crystal & case & method & result \\
\hline
GaSBr & 2D sheet & PBEsol & direction-averaged hole mass mh (harmonic mean) 0.432 m_0 \\
indium selenide (InSe) & 2D sheet, biaxially strained in plane by -1.5% & PBEsol & EA 4.19 eV \\